Crystal & Space group & Functional & Net moment [μB/atom] \\
\hline
YCoSn & P-62m & r²SCAN & 0.00 \\
Mg30CoAlO32 & P4/mmm & r2SCAN+U & 0.03 \\